{"compound": "Pb3BaO4", "space_group": "Cmmm, No. 65", "method": "HSE06", "calculated energy gap [eV]": 0.90}